Calculations on InGa5As6 (P3m1) with GFN1-xTB (tight binding) yield a B0 of 59 GPa.

With TPSS, we obtain for Rb2AuCl (R-3m, #166) a hole effective mass (harmonic mean over directions) of 2.929 m0.

Calculations on WFe2Ni (P4/mmm, #123) (at p = 5 GPa) with DFT-r2SCAN yield an atomic volume of 11.6 Å³/atom.

Calculations on ordered GaAs0.75Sb0.25 (P-4m2, #115) with DFT-PBEsol (remark: doubtful: the gap is so narrow that the bands may be crossed or inverted) yield a calculated Eg of 0.07 eV. Experimentally, GaAs0.75Sb0.25 (alloy, F-43m) has a band gap of 1.08 eV (film, 300 K, photoemission).

Calculations on AlTaO4 (F-43m, #216) (at the lattice parameters of AlVO4) with GW (G0W0 from HSE06) yield a calculated Eg of 8.00 eV.

Calculations on W8Hg (I4/mmm, #139) with GFN1-xTB (tight binding) (remark: without LO-TO splitting) yield a highest optical phonon frequency at Γ of 211 1/cm.

Calculations on HfTaAlC (P-6m2, #187) with DFT-HSE06 (remark: doubtful: it includes the strain energy of another functional's geometry) yield a formation enthalpy of -0.74 eV per atom.

With DFT-PBEsol, we obtain for La4Mg3Ga (R-3m, #166) a minimum optical phonon frequency ω_min at the Γ point (imaginary modes negative) of 65.90 1/cm.